Simulation summary

Formula	System	Method	Remark	Energy referenced to the monoclinic P2_1/c phase [meV per formula unit]
(Al, P):HfO2, antipolar orthorhombic Pbca, Al/(all cations) = 9.38%, P/(all cations) = 9.38%	zero pressure, one Hf26Al3P3O64 SQS	r2SCAN	not checked against measurements	185.4